Calculated properties

Formula  Case  Theory  Remark  Result
α-cristobalite SiO2(101) with 4.9 Si-H per nm²  methoxo(methyl)bis(methylcyclopentadienyl)hafnium adsorbed, 1.63 nm² cell, gas at 10 Pa  transition-state theory on HSE06-D3(BJ)//r2SCAN+rVV10  not checked against measurements  log10 of the equilibrium fractional coverage by the intact molecule at 250 °C, ignoring reactions -7.6
bare copper(111)  RuO4 adsorbed on a full inhibitor layer of octylphosphonic acid (bound by OctPO3H2 → PC8H18O3* + ½ H2; 5.4 per nm²), at a gas pressure of 10 Pa, in a 1.48 nm² simulation cell  transition-state theory on optB88-vdW//r2SCAN+rVV10  not checked against measurements; with estimated vibrations  log10 of the equilibrium fractional coverage by the intact molecule at 250 °C, ignoring reactions -8.0
Ge(100)-(2×1), with one H on each dimer atom  SiHCl3 adsorbed, 1.28 nm² cell, gas at 10 Pa  transition-state theory on ωB97M-V//r2SCAN+rVV10  not checked against measurements  log10 of the equilibrium fractional coverage by the intact molecule at 250 °C, ignoring reactions -8.7
amorphous Ta2O5 with 4.7 OH/nm²  bis(cyclopentadienyl)dihydridomolybdenum adsorbed, at a gas pressure of 10 Pa, in a 1.27 nm² simulation cell  transition-state theory on HSE06-D3(BJ)//r2SCAN+rVV10  not checked against measurements; one patch of a glass that a learned potential made; the slab has a lower form  log10 of the equilibrium fractional coverage by the intact molecule at 250 °C, ignoring reactions -0.1
bare tungsten(110)  MoCl5 adsorbed on a full inhibitor layer of phenylphosphonic acid (bound by PhPO3H2 → PC6H6O3* + ½ H2; 2.0 per nm²), at a gas pressure of 10 Pa, in a 1.48 nm² simulation cell  transition-state theory on r2SCAN+rVV10  not checked against measurements; the adsorbed precursor is ionized, so this holds only at about one per cell; with estimated vibrations  log10 of the equilibrium fractional coverage by the intact molecule at 400 °C, ignoring reactions 0.0
bare Ru(0001)  (cyclopentadienyl)tris(dimethylamido)hafnium adsorbed on a full inhibitor layer of benzenethiol (bound by PhSH → C6H5S* + ½ H2; 1.9 per nm²), 1.57 nm² cell, gas at 10 Pa  transition-state theory on rev-vdW-DF2//r2SCAN+rVV10  not checked against measurements; with estimated vibrations  log10 of the equilibrium fractional coverage by the intact molecule at 250 °C, ignoring reactions -8.8
β-Si3N4(0001) with 6.0 Cl and 6.0 NH per nm²  (cyclopentadienyl)tris(dimethylamido)hafnium adsorbed, 1.50 nm² cell, gas at 10 Pa  transition-state theory on rev-vdW-DF2//r2SCAN+rVV10  not checked against measurements  log10 of the equilibrium fractional coverage by the intact molecule at 250 °C, ignoring reactions -10.6
clean TiN(100) surface  TiI4 adsorbed on a full inhibitor layer of aniline (bound by aniline → C6H6N* + ½ H2; 4.5 per nm²), less one molecule per cell,, at a gas pressure of 10 Pa, in a 1.78 nm² simulation cell  transition-state theory on optB88-vdW//r2SCAN+rVV10  not checked against measurements; with estimated vibrations  log10 of the equilibrium fractional coverage by the intact molecule at 400 °C, ignoring reactions -8.3